formula	symmetry	method	calculated energy band gap [eV]
ZrSiC2	Pmc2_1	HSE	0.6